Calculated properties

A F_C center in 3C-CSi in F-43m, No. 216 (net spin 1 μB at charge +2 and 0 μB at charge +1) was studied in HSE06 (remark: one vibration describes it poorly; from an extrapolated curve; such barriers missed their lab check, and real ones can be far lower), where its ΔEb for hole capture, q = +1 (classical, from potential energy curves along the configuration coordinate) equals 0.01 eV.

Within HISS, a Fe_Ti center in anatase O2Ti in I41/amd, No. 141 (net spin 3 μB at charge +1 and 4 μB at charge 0) (remark: the same atoms are lower as another defect; from an extrapolated curve; such barriers missed their lab check, and real ones can be far lower) is found to have a classical activation energy for electron capture at charge +1, from the CC diagram of 0.93 eV.

Cr on Al's site in wurtzite AlN in P63mc (net spin 3 μB at charge 0 and 4 μB at charge -1) was studied in HISS (remark: from an extrapolated curve; such barriers missed their lab check, and real ones can be far lower), where its ΔEb for hole capture, q = -1 (classical, from potential energy curves along the configuration coordinate) equals 2.22 eV.

Within DD-r2SCAN, an Au_In center in bixbyite In2O3 in Ia-3, No. 206 (on the In site with 6 O neighbours at a mean 2.19 Å, net spin 1 μB at charge +1 and 0 μB at charge 0, in a metastable form at charge +1) (remark: one charge is never the lowest (negative U); such barriers missed their lab check, and real ones can be far lower) is found to have a classical activation energy for electron capture at charge +1, from the CC diagram of 0.16 eV and an Eb (Marcus), electron capture, q = +1 of 0.26 eV.

Within DD-r2SCAN, Ti on Hf's site next to a vacancy of O in monoclinic HfO2 in P21/c (on the O site with 3 Hf neighbours at a mean 2.08 Å, net spin 2 μB at charge 0 and 1 μB at charge -1, in a metastable form at charge -1) (remark: such barriers missed their lab check, and real ones can be far lower) is found to have a classical activation energy for electron capture at charge 0, from the CC diagram of 0.19 eV and an Eb (Marcus), electron capture, q = 0 of 0.10 eV.

Within HSE06, Rh on Hf's site in HfZrO4 in Pc (net spin 1 μB at charge -2 and 0 μB at charge -3, in a metastable form at charge -2) (remark: such barriers missed their lab check, and real ones can be far lower) is found to have a classical activation energy for electron capture at charge -2, from the CC diagram of 0.15 eV and an Eb (Marcus), electron capture, q = -2 of 0.15 eV.

Within HSE06, the P_Si-O_i associate in alpha-quartz O2Si (net spin 1 μB at charge 0 and 0 μB at charge -1, in a metastable form at charge -1) (remark: such barriers missed their lab check, and real ones can be far lower) is found to have a classical activation energy for electron capture at charge 0, from the CC diagram of 0.92 eV, an Eb (Marcus), electron capture, q = 0 of 0.88 eV, a ΔEb for hole capture, q = -1 (classical, from potential energy curves along the configuration coordinate) of 1.13 eV and a non-radiative hole-capture barrier by Marcus theory, starting from charge state -1 of 0.69 eV.

The Sn_Ga-V_Ga associate in GaInO4Zn in P2/m, No. 10 (with its cations ordered, net spin 2 μB at charge 0 and 1 μB at charge -1) was studied in HISS (remark: one charge is never the lowest (negative U); the spin is unsure; such barriers missed their lab check, and real ones can be far lower), where its classical activation energy for electron capture at charge 0, from the CC diagram equals 0.17 eV, its Eb (Marcus), electron capture, q = 0 equals 0.23 eV and its non-radiative hole-capture barrier by Marcus theory, starting from charge state -1 equals 0.02 eV.

Within HSE06, the As_N-V_N associate in GaN (net spin 1 μB at charge +2 and 0 μB at charge +1) (remark: one charge is never the lowest (negative U); such barriers missed their lab check, and real ones can be far lower) is found to have a classical activation energy for electron capture at charge +2, from the CC diagram of 1.15 eV, an Eb (Marcus), electron capture, q = +2 of 1.54 eV, a ΔEb for hole capture, q = +1 (classical, from potential energy curves along the configuration coordinate) of 0.01 eV and a non-radiative hole-capture barrier by Marcus theory, starting from charge state +1 of 0.02 eV.

Within HISS, a Ga_Zr center in m-O2Zr (net spin 1 μB at charge 0 and 0 μB at charge -1) (remark: the same atoms are lower as another defect; the carrier changes its orbital on the way; the host also self-traps holes; from an extrapolated curve; such barriers missed their lab check, and real ones can be far lower) is found to have a ΔEb for hole capture, q = -1 (classical, from potential energy curves along the configuration coordinate) of 0.01 eV.

Within DD-r2SCAN, a Bi_La center in A-La2O3 (net spin 0 μB at charge 0 and 1 μB at charge -1, in a metastable form at charge 0) (remark: one charge is never the lowest (negative U); from an extrapolated curve; such barriers missed their lab check, and real ones can be far lower) is found to have a classical activation energy for electron capture at charge 0, from the CC diagram of 0.00 eV and an Eb (Marcus), electron capture, q = 0 of 0.00 eV.

Within r2SCAN, the Be_Ga-V_Ga associate in AsGa (net spin 2 μB at charge -2 and 1 μB at charge -3) (remark: the pair isn't bound at some charges; from an extrapolated curve; such barriers missed their lab check, and real ones can be far lower) is found to have a ΔEb for hole capture, q = -3 (classical, from potential energy curves along the configuration coordinate) of 0.86 eV.